With HSE, we obtain for CuO3Ta (R-3c) an E_f of -2.1 eV per atom.

With r²SCAN, we obtain for Ta8W (I4/mmm) an E_f of 0.0 eV per atom.

Calculations on Al2BiP (I-42d) with HSE06+D3 yield an E_f of -0.3 eV per atom.

With HSE, we obtain for Li2SrSnTe4 (I-42m) an E_f of -1.0 eV per atom.

With HSE, we obtain for AgAs2In3Te2 (P-4m2) an E_f of -0.4 eV per atom.

Calculations on Ag5Mg3 (Cmmm) with r²SCAN yield an E_f of -0.2 eV per atom.

With r²SCAN, we obtain for Ba8Ca3Nb5O24 (I4/mmm) an E_f of -3.2 eV per atom.

With r²SCAN, we obtain for ZrSi2 (Cmcm) an E_f of -0.7 eV per atom. Experimentally, ZrSi2 (Cmcm) has a formation enthalpy of -162 kJ/mol.

Calculations on N3Nb2 (Pnma) with r²SCAN yield an E_f of -1.1 eV per atom.

With r²SCAN, we obtain for IrTe2Th3 (P4/mmm) an E_f of -1.0 eV per atom.

With r²SCAN, we obtain for Fe3Ni13 (P4/mmm) an E_f of -0.1 eV per atom.

With r2SCAN+rVV10, we obtain for K2MgMo4O16Zr (C2/m) an E_f of -2.5 eV per atom.

With r²SCAN, we obtain for LiO4Sc3 (Pm-3m) an E_f of -3.2 eV per atom.

Calculations on BaCdGeSe4 (Ama2) with r2SCAN+rVV10 yield an E_f of -1.1 eV per atom.

With r²SCAN, we obtain for La2NiP (Cmcm) an E_f of -1.0 eV per atom.

With r²SCAN, we obtain for GeSiTe3 (P-31m) an E_f of -0.1 eV per atom.